Computed values

Task: estimate the PBEsol result for the Mn_Ni substitutional defect at the (101) twin boundary in MnP-type NiSi (one solute per 1.01 nm² of boundary area) (remark: not checked against measurements).
Answer: min E$_{seg}$ vs. substitutional solute in bulk NiSi (E$_{seg}$ < 0: segregation favored) 0.69 eV